Simulation summary

- 2D heterostructure PtSeTe/MoSe2: r2SCAN+rVV10 binding energy per unit area 15.90 meV/Å^2, interlayer distance 3.659 Å, interface dipole Δ -0.065 eV